Calculated properties

Compound; Space group; System; measured; Method; Remark; Result
TiV2Ga4; I4/mmm; -; -; HSE06 hybrid DFT; -; "near-Fermi-level density of states (DOS, window half-width ≈ 0.2 eV) 0.262 states/eV per atom; polycrystalline shear modulus in the Voigt-Reuss-Hill approximation 96.34 GPa; E_VRH 237.1 GPa; elastic constant C11 258.6 GPa; elastic constant C12 128.1 GPa; elastic constant C13 67.01 GPa"
In4AlSb4As; Imm2; -; -; r2SCANh; -; V/N 32.2 Å3/atom
CdTl4Sb4Se; R3m; -; -; PET-MAD-S 1.6 (machine-learned potential); without LO-TO splitting; ω_max(Γ) 166 1/cm
HfCu2; P6/mmm; under biaxial strain of +2.25% in the (0001) plane; -; HSEsol; -; "near-Fermi-level density of states (DOS, window half-width ≈ 0.2 eV) 0.429 states/eV per atom; Fermi velocity averaged over the Fermi surface 5.359 10⁵ m/s; mean in-plane normal stress in the tension-positive convention 6.367 GPa"
MgIrNiGa; I-4m2; -; -; DFT (PBEsol); -; V/N 13.3 Å3/atom
In4Al3P4Bi3; R3m; -; -; r2SCAN meta-GGA; -; V/N 28.3 Å3/atom
RhCu7; Fm-3m; -; -; PET-OMat-S (machine-learned potential); -; formation enthalpy 0.00 eV per atom
Ti2NbIr; P42/mmc; -; -; r2SCAN meta-GGA; -; "calculated density 9.824 g/cm3; average nearest-neighbor distance 2.596 angstrom; cell parameter a 5.059 angstrom; lattice parameter c 5.031 angstrom; average of the 14 shortest interatomic distances from the Ti site 2.933 angstrom"
bismuth scandate (BiScO3); R3c; -; -; PET-MAD-S 1.6 (machine-learned potential); -; "average lattice thermal conductivity at room temperature 3.553 W m-1 K-1; κL (⊥ c, 300 K) 3.656 W m-1 K-1; κL,c(300 K) 3.348 W m-1 K-1; direction-averaged lattice contribution to the thermal conductivity at room temperature with every element isotopically pure 3.554 W m-1 K-1"
Mn5Co; P-62m; -; -; r2SCAN meta-GGA; doubtful; softest optical mode frequency at q = 0 (negative if unstable) 142.5 1/cm
zinc blende gallium(III) nitride; F-43m; under biaxial strain of -3% in the (110) plane; -; DFT (PBEsol); -; "strain energy 26.70 meV atom⁻¹; mean in-plane normal stress in the tension-positive convention -12.67 GPa"
cobalt(II) telluride (CoTe); P63/mmc; -; -; rev-vdW-DF2; -; near-Fermi-level density of states (DOS, window half-width ≈ 0.4 eV) 0.884 states/eV per atom
KBrF2; P63/mmc; -; -; DFT (PBEsol); -; V/N 23.9 Å3/atom
La4Pt2Cu3Ag3; Fmm2; -; -; HSE06 hybrid DFT; doubtful: it relaxed to a cell whose proportions differ from the given one's by over 8%; computed bandgap energy 0.00 eV
MoPd5; P-62m; -; -; DFT-LDA; -; near-Fermi-level density of states (DOS, window half-width ≈ 0.2 eV) 0.965 states/eV per atom
BeZn3Te4; P-4m2; -; -; PET-OMAD-S (machine-learned potential); -; V/N 26.5 Å3/atom
ordered BaSe0.75Te0.25; I4/mmm; -; -; DFT (PBEsol); doubtful; electron effective mass m* 0.38 m_0
MgLaZn2Ga; I-4m2; -; -; HSE06 hybrid DFT; doubtful: it includes the strain energy of another functional's geometry; formation enthalpy -0.41 eV per atom
indium(I) chloride (InCl); Cmcm; -; -; DD-RSH-CAM; -; computed bandgap energy 1.96 eV
Sc2HfO4; Cmmm; -; -; r2SCAN meta-GGA; without LO-TO splitting; ω_max(Γ) 520 1/cm
SnPbGe4; Imm2; -; -; PET-OMAD-S (machine-learned potential); -; softest optical mode frequency at q = 0 (negative if unstable) 32.49 1/cm
Ba2O5I; C2; using the Sr2O5I cell parameters; -; r2SCAN+D3(BJ)-ATM; -; near-Fermi-level density of states (DOS, window half-width ≈ 0.2 eV) 0.494 states/eV per atom
trigonal barium disilicide; P-3m1; at a pressure of 0.5 GPa; -; r2SCAN meta-GGA; -; volumetric change -0.929 %
Y2Co2Ga; Immm; -; -; HSE06 hybrid DFT; -; computed bandgap energy 0.00 eV
Al4CSO3; Cmc21; -; -; r2SCAN meta-GGA; doubtful; hole effective mass (harmonic mean over directions) 2.652 m_0
HfV5; P-3m1; -; -; r2SCAN meta-GGA; -; bulk resistivity × MFP, c direction 7.529 10⁻¹⁶ Ω m²
yavapaiite-type BaHfP2O8; -; -; -; DFT (PBEsol); -; "softest optical mode frequency at q = 0 (negative if unstable) 27.89 1/cm; mean high-frequency relative permittivity 3.036; directionally averaged long-wavelength refractive index 1.742"
dihafnium sulfide (Hf2S); P63/mmc; uniaxially strained by +2.4% along [11-20]; -; DFT-LDA; -; V/N 18.6 Å3/atom
Mn3Co4Ge; I4/mmm; -; -; HISS; -; computed bandgap energy 0.00 eV
CuAlSnSe4; I-4; under biaxial strain of +1% in the (001) plane; unstrained CuAlSnSe4 (tetragonal): band gap 1.9 eV; LAK; -; computed bandgap energy 1.17 eV
Ba4N2HI; R-3m; uniaxially strained by +0.75% along [0001]; -; DFT (PBEsol); -; V/N 26.8 Å3/atom
PdCuSb2; P-3m1; on the lattice of PdAuSb2; -; r2SCAN+SOC; -; "near-Fermi-level density of states (DOS, window half-width ≈ 0.2 eV) 0.374 states/eV per atom; Fermi velocity averaged over the Fermi surface 7.425 10⁵ m/s"